compound & symmetry & case & method & remark & result \\
\hline
MgCu2SiTe4 & I-42m, #121 & gallium on the silicon site, 1 of 4 replaced & HSE06 & doubtful: it includes the strain energy of another functional's geometry & substitution energy E_sub -0.24 eV \\
NbTi2C3 (niobium titanium carbide) & P-3m1, #164 & neutral hydrogen interstitial, vs. pure elements, 24 atoms/cell & BLYP & doubtful: it includes the strain energy of another functional's geometry & defect formation enthalpy ΔHf 1.45 eV \\
C16N8H48BrCl3 & P1, #1 & - & r2SCAN & - & ΔHf -0.30 eV atom⁻¹ \\
Sc4Ru3Co & I4/mmm & - & r2SCAN+rVV10 & - & density of states within about 0.2 eV of the Fermi energy 0.697 states/eV per atom \\
InSnSe3 & - & sheet & HSE06 & - & E_vac − E_VBM 6.18 eV \\
La6CoZn2 & P-62m & - & r2SCAN+SOC & - & density of states within about 0.4 eV of the Fermi energy 1.146 states/eV per atom \\
A15 Cr3Ge & - & antimony on the germanium site, 1 of 8 replaced & OFR2 & - & density of states within about 0.4 eV of the Fermi energy 0.797 states/eV per atom \\
HfCu8In3 & Cm & Zn substituting for In (next to 12 Cu, 3 Hf and 1 In), 1 in 9 & r2SCAN & - & cell length a 8.565 angstrom; cell parameter along the b axis 4.944 angstrom; c-axis lattice parameter 8.618 angstrom; mean distance between the dopant and its 16 nearest neighbours 2.892 angstrom; relative variation of the volume per atom -1.093 % \\
CuO (copper oxide) & P42/mmc, #131 & silver on the copper site, 1 of 16 replaced & r2SCAN & - & c-axis lattice parameter 5.123 angstrom; mean distance between the dopant and its 4 nearest neighbours 2.237 angstrom; relative variation of the volume per atom 2.123 % \\
intermetallic Mg2Ir2Ga & P4/mbm, #127 & neutral magnesium-site vacancy, vs. pure elements, 40 atoms/cell & PET-OMAD-S (machine-learned potential) & - & defect formation enthalpy ΔHf 2.52 eV \\
Pd25Ge9 & P-3 & - & r2SCAN & - & density of states within about 0.4 eV of the Fermi energy 0.411 states/eV per atom \\
Ga2Al3AsSb4 & Cm, #8 & (010) slab, film thickness 4.3 Å & r2SCAN+D3(BJ)-ATM & - & conduction band minimum below the vacuum level 3.65 eV \\